First-principles data

TaS (R$\bar{3}$m) was studied in AM05, where its DOS near E$_F$ (about ±0.2 eV) equals 0.862 states/eV per atom and its Fermi velocity averaged over the Fermi surface equals 5.338 10⁵ m/s. Al$_2$CuTi (P4/mmm) was studied in revTPSS, where its ΔH$_f$ equals -0.39 eV per atom. Within TM, BeHgCd$_2$S$_4$ (R3m) (remark: doubtful: it includes the strain energy of another functional's geometry) is found to have a ΔH$_f$ of -0.49 eV per atom. CuAl3As2Se2 (P-4m2) was studied in PBEsol, where its B$_0$ equals 73 GPa. Within HSE06, Zn$_5$Se$_3$Te$_2$ (Imm2) is found to have a theoretical electronic band gap of 1.97 eV. Within r2SCAN+SOC, LaInSi2 (P-3m1) (-3% biaxial strain in the (11-20) plane) is found to have a mean atomic volume of 23.0 Å³/atom. Within PBEsol, L12 Ru$_3$Nb (remark: without LO-TO splitting) is found to have a maximum zone-center phonon frequency (no LO-TO splitting) of 209 cm^-1. Within PBEsol+DMFT, PbAl$_2$Co$_2$Si (Imma) is found to have a highest long-lived on-site d-electron moment in the paramagnetic (PM) phase of 0.289 μB, a maximum instantaneous local moment of a d shell of 1.345 μB and an effective mass enhancement of 1.531. Within PET-OMat-S (machine-learned potential), ZnCd$_3$S$_3$Te (P3m1) (-3% (0001) biaxial strain) is found to have an energy relative to the unstrained structure of 11.94 meV atom⁻¹ and a mean biaxial stress (tension positive) of -2.451 GPa. HfZrNb2Ge2 (I4mm) was studied in PBEsol, where its DOS near E$_F$ (about ±0.2 eV) equals 0.494 states/eV per atom. GeSiO4 (Cmmm) (-1% biaxial strain in the (001) plane) was studied in r2SCANh, where its theoretical electronic band gap equals 5.15 eV. Al$_2$In$_2$AsP$_3$ (P$\bar{4}$m2) was studied in r²SCAN, where its D$_{calc}$ equals 3.974 g/cc, its mean nearest-neighbour distance equals 2.457 Å, its cell length a equals 4.052 Å, its c lattice constant equals 11.49 Å and its mean distance d$_{avg}$ of the 4 nearest atoms from the P site equals 2.492 Å.